adsorbed BH3 on Cu(111)
functional: RPBE//rev-vdW-DF2
remark: the same calculation in rev-vdW-DF2 missed its lab check
adsorption energy (negative if bound): -0.85 eV

pristine W(110), reaction Mo(NtBu)2(NMe2)2 → Mo(NtBu)(NMe2)2* + NtBu* (Mo(NtBu)2(NMe2)2 = bis(tert-butylimido)bis(dimethylamido)molybdenum) at a full inhibitor layer of aniline (bound by aniline → C6H6N* + ½ H2; 2.0 per nm²), 1.48 nm² surface unit cell
functional: rev-vdW-DF2//r2SCAN+rVV10
remark: not checked against measurements; an unconfirmed saddle
transition-state energy (relative to the separated reactants): 1.65 eV
activation barrier (from the adsorbed state): 2.60 eV
shift of the transition-state energy by the inhibitor (inhibited less uninhibited surface, each at its best site): 6.10 eV

non-crystalline In-Ga oxide of metal composition In:Ga = 2:1, In atom (bonded to 6 O; 3.53 Å from the defect) at an O vacancy holding two H (charge +2; as one H on metal and a hydroxyl; the missing O was bonded to 4 In; nearest metals In at 2.1 Å, In at 2.2 Å, In at 2.3 Å, In at 2.6 Å and In at 3.6 Å)
functional: DFT (r2SCAN)
remark: not checked against measurements; a learned potential made the glass; without the cell's charged background, about 0.2 eV higher per unit of positive charge; with the core hole its sign may differ
initial-state In 1s binding-energy shift (relative to its element's mean in the defect-free film): -0.30 eV
initial-state In 1s binding-energy shift (relative to the same atom without the defect): -0.03 eV

TiN(100) (clean surface), reaction HfCpCl3 → Hf(C5H5)Cl2* + Cl* (HfCpCl3 = trichloro(cyclopentadienyl)hafnium), 1.16 nm² surface unit cell
functional: optB88-vdW//r2SCAN+rVV10
remark: not checked against measurements
reaction energy (from the separated reactants to the adsorbed products): -2.27 eV

Rh(O)H + H channel of gas-phase Rh(O)H2 dissociation
functional: CCSD(T)//ωB97X-D3(BJ)
remark: not checked against measurements; some of this molecule's thresholds have a large triples correction
bond dissociation energy at 0 K: 2.51 eV

α-quartz silica (P3221, #154), C_O-C_Si associate, defect charge of 0
functional: DFT (r2SCAN)
Bader charge of O (mean over 2 atoms 1.9 Å from the defect's centre): -1.40 e
Bader charge of Si (one atom 2.0 Å from the defect's centre): 3.13 e
Bader charge of O (one atom 2.1 Å from the defect's centre): -1.42 e
Bader charge of O (one atom 2.7 Å from the defect's centre): -1.62 e
Bader charge of O (one atom 3.0 Å from the defect's centre): -1.62 e
Bader charge of Si (one atom 3.1 Å from the defect's centre): 3.22 e

N on O's site in amorphous In-Ga-Zn oxide (In:Ga:Zn = 1:1:2), at an O site originally bonded to Zn at 1.97 Å, Zn at 2.07 Å, In at 2.13 Å, In at 2.29 Å, Fermi level at the conduction band minimum, against ½N2 and ½O2
functional: HISS
remark: a learned potential made the glass; not checked against measurements, and a related check on crystals missed; a single hole may be bound too weakly; one site in one model
formation energy (charge 0): 4.96 eV

reaction Ru(acac)2(CO)2* → Ru(acac)2(CO)* + CO* on Ru(0001) precovered with 7.5 H per nm², 1.59 nm² cell, acac: acetylacetonate
functional: harmonic transition-state theory on RPBE//rev-vdW-DF2
remark: may be too fast, as any rise to the separated fragments isn't counted; the reactant is unbound in this method, so this means little
log10 of the forward rate constant in s⁻¹ (200 °C): 10.0
log10 of the forward rate constant in s⁻¹ (300 °C): 10.5
log10 of the forward rate constant in s⁻¹ (400 °C): 10.9

B3-type GaN with cation-site occupancies of 25% Zn and 25% Hf, fully relaxed Ga24Zn12Hf12N48 supercell, one special quasi-random structure
functional: DFT (LDA)
remark: the same calculation in HSE06 missed its lab check
theoretical band gap (counting any defect levels): 1.4 eV

Si28B6P4O75 glass (a borophosphosilicate with Si, B and P in the atomic proportions 14:3:2), reaction P-O + H2O → P-OH + H-O of one molecule with one P-O bond, one typical scissile bond of 1.56 Å, first coordination shell of the attacked P: 4 O, of the leaving O: 1 P and 1 Si subtending 147°
functional: r2SCAN on r2SCAN+rVV10 geometries
remark: barely checked against measurements; the glass is a bond-switching model; other bonds change too; probably about 0.2 eV too low, to judge by coupled cluster on molecules; the highest of 2 saddles; the H passes by way of another atom; a higher saddle may lie on the way
transition-state energy (relative to the free gas and the empty glass): 1.28 eV

gaseous As4, name: tetraarsenic
functional: ωB97M-V//ωB97X-D3(BJ)
As 4p share of the orbital emptied by vertical ionization: 98 %
root-mean-square radius of the orbital emptied by vertical ionization: 2.0 Å

In-Ga-Zn oxide (amorphous, 5:1:3 metal atomic ratio), Zn atom (neighbours O at 1.95, 1.98, 2.00 and 2.01 Å; H at 1.79 Å; nearest metal Ga at 2.84 Å; 1.79 Å from the defect) at interstitial H (charge 0; as H on metal; nearest metals Zn at 1.8 Å, In at 2.0 Å, In at 2.7 Å, Zn at 2.9 Å and Zn at 3.6 Å)
functional: LAK on r2SCAN geometries
remark: a learned potential made the glass; the structure isn't a minimum in HSE06; the isotropic part lacks core polarization; this form is never the stable one in HSE06
isotropic ⁶⁷Zn hyperfine coupling: -53.3 MHz
principal ⁶⁷Zn hyperfine value (smallest in size): -39.4 MHz
principal ⁶⁷Zn hyperfine value (middle in size): -48.5 MHz
principal ⁶⁷Zn hyperfine value (largest in size): -72.0 MHz